When In2GaPSb2 [P3m1] is calculated with r2SCAN+D4 (remark: without LO-TO splitting), the ω_max(Γ) is 308 cm^-1.

When InTe [#160] is calculated with PBE+D3(BJ) (remark: without LO-TO splitting), the ω_max(Γ) is 201 cm^-1.

We ran MACE-MPA-0 (machine-learned potential) on As2OPb4 [#139] (remark: without LO-TO splitting) and found that its ω_max(Γ) is 143 cm^-1.

When cubic Br3CsPb (under +1.8% shear between [110] and [001]) is calculated with PBE+D3 (remark: without LO-TO splitting), the ω_max(Γ) is 98 cm^-1.

When O8Ti3V [#21] is calculated with PET-OMat-S (machine-learned potential) (remark: without LO-TO splitting), the ω_max(Γ) is 777 cm^-1.

We ran PET-OMAD-S (machine-learned potential) on STeZn2 [#160] ((0001) plane strained biaxially by -0.8%) (remark: without LO-TO splitting) and found that its ω_max(Γ) is 298 cm^-1.

We ran PET-MAD-S 1.6 (machine-learned potential) on zinc-blende AlP [F-43m] (+2.4% biaxial strain in the (110) plane) (remark: without LO-TO splitting) and found that its ω_max(Γ) is 421 cm^-1. Measurements on unstrained AlP (zincblende, F-43m) find a zone-centre TO phonon of 54.5 meV.

When CaMgSi [Pnma] is calculated with r²SCAN (remark: without LO-TO splitting), the ω_max(Γ) is 301 cm^-1.